DFT results

compound; system; method; shortest bond from adsorbate O to surface W [Å]; largest change in O-H bond length on adsorption [Å]; largest change in C-O bond length on adsorption [Å]; largest change in C-C bond length on adsorption [Å]
2,2,6,6-tetramethyl-3,5-heptanedione (enol) adsorbed on W(110), with half a layer of O in threefold hollows (2×1); not dissociated, surface concentration 0.59E14 cm-2; r2SCAN+rVV10; 2.21; -0.050; 0.019; -0.013